Simulation summary

## monoclinic HfO2 with a (-111) twin boundary
r2SCAN results
remark: from thin grains and few k-points, so it can be tenths of an eV off; the two grains' band edges are offset, which narrows the gap
EHO − E_VBM(bulk): -0.01 eV
lowest unoccupied level minus the bulk CBM: 0.11 eV

## the Σ9 (114)[1-10] symmetric tilt grain boundary in diamond-cubic Si
PBEsol results
remark: from thin grains and few k-points, so it can be tenths of an eV off; a lower structure may exist; may depend on the cell's size
EHO − E_VBM(bulk): -0.22 eV
lowest unoccupied level minus the bulk CBM: 0.16 eV

## Σ43 (335)[1-10] symmetric tilt grain boundary in rock-salt MgO
PBEsol results
remark: from thin grains and few k-points, so it can be tenths of an eV off; the two grains' band edges are offset, which narrows the gap
EHO − E_VBM(bulk): 0.18 eV
lowest unoccupied level minus the bulk CBM: -0.80 eV